DFT results

Calculations on Ba3Bi4O12 (barium bismuth oxide) (Im-3m) (wavelength: 633, thickness: 10) with PBEsol, from the optical spectrum yield a Drude plasma energy ħω_p of 2.93 eV.